intermetallic Sc2Pd2Sn (0001) surface (space group R-3m, #166), 9.8 Å thick film / r²SCAN+SOC / average DOS within approximately ±0.2 eV of the Fermi level: 0.724 states/eV per atom
TiAlN2 (space group R-3m), (11-20) surface, 5.8 Å film / MACE-MPA-0 (machine-learned potential) / surface energy per unit area: 2.21 J m⁻²
ordered In0.5Ga0.5S0.5Se0.5 (space group C2/m, #12), Ge on the Ga site (Ge_Ga), substituted fraction x = 1/6 / r²SCANh / computed HOMO-LUMO gap: 0.584 eV / net magnetic moment of the simulation cell (spin only): 1 Bohr magnetons / maximum site-projected spin moment: 0.197 Bohr magnetons
ordered Sn0.3Ge0.1Si0.6 (space group Cm, #8), neutral Sn-site vacancy (V_Sn) (site 1 of 3), 30-atom supercell / PBEsol / maximum site-projected spin moment: 0.001 Bohr magnetons